{"compound": "reaction Ti(NH3)CpCl3* → TiCpCl3* + NH3* on N/Ti-terminated TiN(100)", "method": "rev-vdW-DF2", "TS Ti···N distance (bond cleavage) [angstrom]": 2.67, "ν_imag of the transition state (magnitude, slab frozen) [cm^-1]": 132, "net adsorbate charge at the transition state from Bader analysis [e]": -0.83, "change in forward activation energy on including zero-point energy [eV]": -0.03}